DFT results

Fe5Co3Pd2 (P4/mmm)
functional: HSE06
density of states within about 0.2 eV of the Fermi level: 0.268 states/eV per atom
spin polarisation near the Fermi level: -26.00 %
largest spin moment on one atom: 3.466 μB

(100)-oriented LaCoGe3 surface (I4mm), 6.5 Å slab
functional: HSE06
work function: 4.03 eV

BeZnSn2As4 (I-4)
functional: PET-MAD-S 1.6 (machine-learned potential)
remark: without LO-TO splitting
top optical phonon: 498 cm⁻¹

Zr2NbCN2 (I4/mmm), neutral point defect N_C, supercell of 30 atoms
functional: PBEsol
density of states within about 0.4 eV of the Fermi level: 0.322 states/eV per atom

BaTiN2 (P4/nmm), neutral point defect H_i, supercell size: 32 atoms, reference: pure elements
functional: PBEsol
defect formation energy: 0.49 eV

K2HfH6 (P-62m)
functional: PBEsol
remark: without LO-TO splitting
top optical phonon: 1406 cm⁻¹

ordered TiTa0.75Nb0.25C2 (P-1), neutral point defect V_Ti (site 2 of 2), supercell size: 32 atoms, reference: pure elements
functional: HSE06
remark: doubtful: it includes the strain energy of another functional's geometry
defect formation energy: 7.17 eV

TaCoNiAl (F-43m), point defect Nb_Ta, substitution level 1/8
functional: HSE06
density of states within about 0.4 eV of the Fermi level: 0.390 states/eV per atom
spin polarisation near the Fermi level: -21.86 %
net spin moment of the cell: 17.36 μB
largest spin moment on one atom: 1.750 μB

ZrS3 (zirconium trisulphide), nanosheet
functional: SCAN
electron affinity: 4.79 eV

(110)-oriented AuZn4Ga surface (P4/mmm), 4.8 Å slab
functional: r2SCAN
remark: doubtful
density of states within about 0.2 eV of the Fermi level: 0.393 states/eV per atom

Ca2LaSe3 (P-3m1), neutral point defect La_Ca, supercell of 24 atoms
functional: SOGGA
density of states within about 0.4 eV of the Fermi level: 0.314 states/eV per atom

Si2Te3 (silicon sesquitelluride), neutral point defect V_Si (4-fold site) in a sheet, supercell of 30 atoms
functional: PBEsol
work function: 4.63 eV